Computed values

As measured, unstrained LaRh2 (Fd-3m) has a band gap of 0 eV (a metal, no gap). At the DFT-PBE level, C15 LaRh<sub>2</sub> [No. 227] (lattice parameters set to LaPt<sub>2</sub> values) shows a calculated E<sub>gap</sub> of 0.0 eV.